| Formula | Symmetry | Functional | Result |
|---|---|---|---|
| Ag3Br2Cl | P3m1 | r2SCAN+rVV10 | occupation n_4d per Ag atom 9.9; occupied Ag 4d band centre relative to the VBM -2.36 eV; occupation n_4p per Br atom 5.6; occupied Br 4p band centre relative to the VBM -2.94 eV; occupation n_3p per Cl atom 5.6; occupied Cl 3p band centre relative to the VBM -3.58 eV |
| Th$_3$Ga$_2$ | #127 | r²SCAN | occupation n_4p per Ga atom 2.1; band center ε_4p − E$_F$ of occupied Ga states -1.63 eV |
| Ba2GaGeAs | Pmmn | r2SCAN+rVV10 | occupation n_5p per Ba atom 6.0; band center ε_5p − E$_F$ of occupied Ba states -13.56 eV; occupation n_4s per Ga atom 1.2; band center ε_4s − E$_F$ of occupied Ga states -6.64 eV; occupation n_4p per Ga atom 2.2; occupation n_4s per Ge atom 1.5 |
| Pd$_4$Sn | #43 | r²SCAN | occupation n_4d per Pd atom 9.4; band center ε_4d − E$_F$ of occupied Pd states -2.67 eV; occupation n_5s per Sn atom 1.3; band center ε_5s − E$_F$ of occupied Sn states -8.19 eV; occupation n_5p per Sn atom 2.5; band center ε_5p − E$_F$ of occupied Sn states -4.07 eV |
| CsRb$_2$ZnF$_6$ | #14 | r²SCAN | occupation n_5p per Cs atom 5.9; band center ε_5p − E$_F$ of occupied Cs states -5.51 eV; occupation n_4p per Rb atom 6.0; band center ε_4p − E$_F$ of occupied Rb states -7.94 eV; occupation n_3d per Zn atom 9.7; band center ε_3d − E$_F$ of occupied Zn states -4.53 eV |
| MoGaAl$_4$ | #182 | r²SCAN | occupation n_4d per Mo atom 5.7; band center ε_4d − E$_F$ of occupied Mo states -2.14 eV; occupation n_4s per Ga atom 1.0; band center ε_4s − E$_F$ of occupied Ga states -6.82 eV; occupation n_4p per Ga atom 2.2; band center ε_4p − E$_F$ of occupied Ga states -4.12 eV |
| SrZnGa3 | I-4m2 | r²SCAN | occupation n_3d per Zn atom 10; band center ε_3d − E$_F$ of occupied Zn states -7.55 eV; occupation n_4s per Ga atom 1.2; band center ε_4s − E$_F$ of occupied Ga states -6.70 eV; occupation n_4p per Ga atom 2.6; band center ε_4p − E$_F$ of occupied Ga states -3.02 eV |
| CsScUS5 | Cmcm | r2SCAN+rVV10 | occupation n_5p per Cs atom 6.0; occupied Cs 5p band centre relative to the VBM -8.68 eV; occupation n_3d per Sc atom 1.6; occupation n_6d per U atom 2.4; occupation n_5f per U atom 2.9; occupied U 5f band centre relative to the VBM -0.90 eV |
| TiV$_5$C$_6$ | #12 | r²SCAN | occupation n_3d per Ti atom 2.8; occupation n_3d per V atom 3.7; band center ε_3d − E$_F$ of occupied V states -3.76 eV; occupation n_2p per C atom 3.3; band center ε_2p − E$_F$ of occupied C states -4.41 eV |
| Tb5NiPb3 | P63/mcm | r²SCAN | occupation n_6p per Pb atom 3.1; band center ε_6p − E$_F$ of occupied Pb states -2.07 eV |
| Ba$_2$Pd$_4$ZnSn$_3$ | #115 | r²SCAN | occupation n_5p per Ba atom 6.0; band center ε_5p − E$_F$ of occupied Ba states -13.47 eV; occupation n_4d per Pd atom 9.4; band center ε_4d − E$_F$ of occupied Pd states -3.06 eV; occupation n_3d per Zn atom 10; band center ε_3d − E$_F$ of occupied Zn states -7.25 eV |
| YCoGe | #62 | r²SCAN | occupation n_4p per Ge atom 3.2; band center ε_4p − E$_F$ of occupied Ge states -2.88 eV |
| LaRhGa$_3$ | #63 | r²SCAN | occupation n_4s per Ga atom 1.1; band center ε_4s − E$_F$ of occupied Ga states -6.40 eV; occupation n_4p per Ga atom 2.0; band center ε_4p − E$_F$ of occupied Ga states -3.04 eV |
| La$_2$Ni$_4$CuSb$_3$ | #115 | r²SCAN | occupation n_3d per Cu atom 9.8; band center ε_3d − E$_F$ of occupied Cu states -2.74 eV; occupation n_5s per Sb atom 1.5; band center ε_5s − E$_F$ of occupied Sb states -10.15 eV; occupation n_5p per Sb atom 3.6; band center ε_5p − E$_F$ of occupied Sb states -3.63 eV |
| C$_6$H$_4$CrErNO$_6$ | #19 | r2SCAN+rVV10 | occupation n_3d per Cr atom 3.9; occupied Cr 3d band centre relative to the VBM -3.90 eV; occupation n_2p per C atom 2.7; occupied C 2p band centre relative to the VBM -4.28 eV; occupation n_2p per O atom 4.7; occupied O 2p band centre relative to the VBM -2.39 eV |
| ordered ScHf$_{1.5}$Zr$_{0.5}$ | #15 | r²SCAN | occupation n_3d per Sc atom 1.8; band center ε_3d − E$_F$ of occupied Sc states -1.14 eV; occupation n_5d per Hf atom 3.1; band center ε_5d − E$_F$ of occupied Hf states -1.27 eV; occupation n_4d per Zr atom 3.1; band center ε_4d − E$_F$ of occupied Zr states -1.45 eV |